Simulation summary

Formula  Method  Isotropic aggregate VP [km s⁻¹]  Transverse sound velocity vt of the polycrystalline aggregate [km s⁻¹]  θD from the mean sound velocity [K]  expt.
MgO  rVV10  9.470  5.858  904.5  longitudinal speed of sound = 9.7 km/s (rock salt, polycrystal), transverse speed of sound = 6.039 km/s (rock salt, 293 K, Hill average of single-crystal constants, resonance), Debye temperature = 942 K (periclase)